an antiparallel bilayer of MgBr2 on SnSe2 in AbC AcB stacking (sites lettered from the bottom, anions in capitals, strained to a common lattice) was studied in rev-vdW-DF2 with spin-orbit coupling (remark: not checked against measurements), where its computed bandgap equals 0.66 eV.

polar orthorhombic (Pca21) Hf0.5Zr0.5O2 with La on 6.25% of the cation sites and Ta on 6.25% of the cation sites ((001) film at 0% biaxial strain, one quasi-random Hf14Zr14La2Ta2O64 cell, uniform polarization reversal with oxygen crossing the cation planes, through Pbcm) was studied in HSE06 on r²SCAN+rVV10 geometries, where its computed bandgap (at the transition state) equals 5.17 eV.

Within HSE06 on r²SCAN+rVV10 geometries, polar Pca2₁ ZrO2 with anion-site C at 3.12% and charge-compensating O vacancies at 3.12% of the O sites (stress-free Zr32C2O60 supercell, uniform polarization switching with interchange of the polar and nonpolar layers) is found to have a computed bandgap (at the transition state) of 3.03 eV.

Within GGA-PBEsol, the SnS-type monolayer SiGeS2 with Si and S in the upper half and Ge and S in the lower half (geometry optimization started from a polar phase) (remark: not checked against measurements; another form is lower than the polar one) is found to have a computed bandgap of 1.17 eV.